Calculated properties

Within r²SCAN+rVV10, Ba3N4 (Immm) is found to have a least plasma energy over polarisations of 2.20 eV, a share of sunlight that a flat surface absorbs of 57 %, a plasmonic quality −ε1/ε2 at 633 nm of 0.11, a reflectance at 633 nm of 28 %, a transmittance of daylight through a film 10 nm thick of 75 % and a contrast of the reflectance between polarisations at 633 nm of 9 points.
trigonal Sr₃BaAs₂ (P3̄m1, No. 164) was studied in r²SCAN, where its least plasma energy over polarisations equals 0.92 eV, its share of sunlight that a flat surface absorbs equals 74 % and its transmittance of daylight through a film 200 nm thick equals 1 %.
Within r²SCAN, tetragonal Bi₂Ir₂Cs (I4/mmm, No. 139) (wavelength: 560, thickness: 10) is found to have a least plasma energy over polarisations of 1.97 eV, a ratio of the second-greatest to the greatest of the three principal plasma energies of 1, a width of the clear window above the lowest plasmon of 0.00 eV, a reflectance at 560 nm of 43 %, a plasmonic quality −ε1/ε2 at 560 nm of 0.00 and a lightness L* of 70.
Within r²SCAN, tetragonal Nb₁₀Ba₄O₂₅ (I4̄, No. 82) is found to have a least plasma energy over polarisations of 1.30 eV, a share of sunlight that a flat surface absorbs of 76 %, a transmittance of daylight through a film 200 nm thick of 8 %, a ratio of the second-greatest to the greatest of the three principal plasma energies of 0.60, a reflectance at 555 nm of 12 % and a plasmonic quality −ε1/ε2 at 555 nm of 0.00.
Rb3C6H2 (R-3m) was studied in r²SCAN+rVV10, where its least plasma energy over polarisations equals 0.72 eV, its share of sunlight that a flat surface absorbs equals 57 %, its plasmonic quality −ε1/ε2 at 1064 nm equals 4.30, its reflectance at 1064 nm equals 62 %, its transmittance of daylight through a film 10 nm thick equals 97 % and its contrast of the reflectance between polarisations at 1064 nm equals 86 points.
cubic Ta₂BaKO₆ (Fm3̄m, No. 225) was studied in r²SCAN, where its least plasma energy over polarisations equals 3.95 eV, its share of sunlight that a flat surface absorbs equals 48 %, its plasmonic quality −ε1/ε2 at 633 nm equals 0.00, its reflectance at 633 nm equals 9 %, its transmittance of daylight through a film 10 nm thick equals 98 % and its contrast of the reflectance between polarisations at 633 nm equals 0 points.
Within r²SCAN, LiSiSb (F-43m) is found to have a least plasma energy over polarisations of 4.51 eV, a share of sunlight that a flat surface absorbs of 11 %, a plasmonic quality −ε1/ε2 at 250 nm of 0.00, a reflectance at 250 nm of 19 % and a transmittance of daylight through a film 10 nm thick of 20 %.
Within r²SCAN, NaSrNiGe (Cmcm) is found to have a least plasma energy over polarisations of 2.08 eV, a share of sunlight that a flat surface absorbs of 37 %, a plasmonic quality −ε1/ε2 at 633 nm of 0.88, a reflectance at 633 nm of 59 %, a transmittance of daylight through a film 10 nm thick of 56 % and a contrast of the reflectance between polarisations at 633 nm of 11 points.
Within PBE, tetragonal Sn₂Mg₂Li (I4/mmm, No. 139) (wavelength: 300, thickness: 10) is found to have a least plasma energy over polarisations of 5.60 eV, a reflectance at 300 nm of 81 %, a plasmonic quality −ε1/ε2 at 300 nm of 2.66, a lightness L* of 88, a redness a* of -4 and a yellowness b* of 1.
Within r²SCAN, hexagonal PdMgSb (P6₃mc, No. 186) is found to have a least plasma energy over polarisations of 4.48 eV, a share of sunlight that a flat surface absorbs of 43 %, a plasmonic quality −ε1/ε2 at 633 nm of 0.38, a reflectance at 633 nm of 36 %, a transmittance of daylight through a film 10 nm thick of 66 % and a contrast of the reflectance between polarisations at 633 nm of 25 points.
monoclinic IrRh₄Sc (C2/m, No. 12) (wavelength: 633, thickness: 10) was studied in PBEsol, where its least plasma energy over polarisations equals 4.34 eV, its ratio of the second-greatest to the greatest of the three principal plasma energies equals 0.98, its reflectance at 633 nm equals 76 %, its plasmonic quality −ε1/ε2 at 633 nm equals 0.81, its lightness L* equals 89 and its redness a* equals -2.
Within r²SCAN+rVV10, hexagonal Pb₂InRh₃ (P6̄m2, No. 187) (wavelength: 633, thickness: 10) is found to have a least plasma energy over polarisations of 2.43 eV, a reflectance at 633 nm of 63 %, a plasmonic quality −ε1/ε2 at 633 nm of 0.09, a lightness L* of 81, a redness a* of 0.00 and a yellowness b* of 8.
Within r²SCAN+rVV10, tetragonal AuSrO₂ (P4/mmm, No. 123) is found to have a least plasma energy over polarisations of 0.67 eV, a share of sunlight that a flat surface absorbs of 46 %, a plasmonic quality −ε1/ε2 at 633 nm of 1.59 and a reflectance at 633 nm of 62 %.
Within r²SCAN+rVV10, hexagonal LuH₃ (P6₃/mmc, No. 194) is found to have a least plasma energy over polarisations of 1.57 eV, a share of sunlight that a flat surface absorbs of 74 %, a plasmonic quality −ε1/ε2 at 633 nm of 0.00 and a reflectance at 633 nm of 26 %.
cubic Ir₃YC (Pm3̄m, No. 221) (wavelength: 633, thickness: 10) was studied in PBEsol, where its least plasma energy over polarisations equals 2.14 eV, its reflectance at 633 nm equals 49 %, its plasmonic quality −ε1/ε2 at 633 nm equals 0.00, its lightness L* equals 79, its redness a* equals -6 and its yellowness b* equals 0.00.
hexagonal Pt₂SbTe (P6̄m2, No. 187) was studied in r²SCAN+rVV10, where its least plasma energy over polarisations equals 6.12 eV.
hexagonal PdCaP (P6₃/mmc, No. 194) was studied in r²SCAN, where its least plasma energy over polarisations equals 1.54 eV, its share of sunlight that a flat surface absorbs equals 46 %, its plasmonic quality −ε1/ε2 at 800 nm equals 0.24, its reflectance at 800 nm equals 67 %, its transmittance of daylight through a film 10 nm thick equals 42 % and its contrast of the reflectance between polarisations at 800 nm equals 44 points.
PdAl2 (Fm-3m) (wavelength: 633, thickness: 10) was studied in PBE, where its least plasma energy over polarisations equals 8.27 eV, its width of the clear window above the lowest plasmon equals 0.00 eV, its reflectance at 633 nm equals 89 %, its plasmonic quality −ε1/ε2 at 633 nm equals 4.23, its lightness L* equals 87 and its redness a* equals 6.
hexagonal LuLiI₃ (P6₃22, No. 182) was studied in r²SCAN+rVV10, where its least plasma energy over polarisations equals 1.14 eV and its share of sunlight that a flat surface absorbs equals 76 %.
half-Heusler RuZrSb was studied in r²SCAN+rVV10, where its least plasma energy over polarisations equals 4.09 eV, its share of sunlight that a flat surface absorbs equals 58 %, its plasmonic quality −ε1/ε2 at 633 nm equals 0.00, its reflectance at 633 nm equals 29 %, its transmittance of daylight through a film 10 nm thick equals 51 % and its contrast of the reflectance between polarisations at 633 nm equals 0 points.
Within r²SCAN, orthorhombic PdCa₂ (Pnma, No. 62) (wavelength: 300, thickness: 10) is found to have a least plasma energy over polarisations of 2.83 eV, a ratio of the second-greatest to the greatest of the three principal plasma energies of 0.97, a reflectance at 300 nm of 31 %, a plasmonic quality −ε1/ε2 at 300 nm of 0.13, a lightness L* of 82 and a redness a* of -2.
Within r²SCAN, hexagonal AlAuTi (P6₃/mmc, No. 194) is found to have a least plasma energy over polarisations of 1.75 eV and a mean ε2 of the transitions between bands from 800 to 2500 nm of 31.9.
tetragonal Mo₂PbO₆ (P4/mmm, No. 123) was studied in r²SCAN, where its least plasma energy over polarisations equals 2.11 eV, its share of sunlight that a flat surface absorbs equals 49 %, its plasmonic quality −ε1/ε2 at 633 nm equals 0.48, its reflectance at 633 nm equals 23 %, its transmittance of daylight through a film 10 nm thick equals 89 % and its contrast of the reflectance between polarisations at 633 nm equals 40 points.
Within r²SCAN, tetragonal Sc₂LiO₃ (I4₁/amd, No. 141) is found to have a least plasma energy over polarisations of 3.01 eV, a share of sunlight that a flat surface absorbs of 38 %, a plasmonic quality −ε1/ε2 at 633 nm of 2.18, a reflectance at 633 nm of 67 %, a transmittance of daylight through a film 10 nm thick of 89 % and a contrast of the reflectance between polarisations at 633 nm of 11 points.